Computed values

ZrRhSn(0001) surface in No. 189, outermost layer Rh2Sn3, subsurface Zr3Rh / r2SCAN / WF: 4.58 eV
K3Cd2SbO6 in No. 12, substitutional Mn impurity at the Sb site (MnSb) / r2SCAN with HSE06 band edges / unpaired electron number in the q = -1 state: 3
Ca3N2 (calcium nitride) in No. 167, (01-12)-oriented surface, outermost layer Ca, subsurface N, from the bulk band edges / HSE06 / electron affinity (EA): 1.69 eV
TbPO4 in I41/amd, Cl on O's site, in the growth that favours it most / r2SCAN with HSE06 band edges / E_form at the VBM (q = +1): -0.97 eV / E_form at the VBM (q = 0): 3.90 eV / E_form at the VBM (q = -1): 8.03 eV